First-principles data

[r2SCAN meta-GGA] lithium silver telluride (Li3Ag9Te2) (space group P21/m): E_form = -0.34 eV/atom